Formula  Space group  Theory  Result
tetragonal Ag1 Cu2 Ga1 Te4  I4̄2m  r2SCAN+rVV10  plasma frequency ω_p 3.55 eV; rms electron group velocity at E_F 4.59 ×10⁵ m/s; λ × ρ_0 19.7 ×10⁻¹⁶ Ω m²; minimum plasma energy ħω_p 3.51 eV; ħω_p (max) 3.63 eV; ρλ product along the best axis 18.6 ×10⁻¹⁶ Ω m²
cubic Al1 Sn1 V6  Pm3̄  r²SCAN  plasma frequency ω_p 2.07 eV; rms electron group velocity at E_F 1.68 ×10⁵ m/s; λ × ρ_0 21.3 ×10⁻¹⁶ Ω m²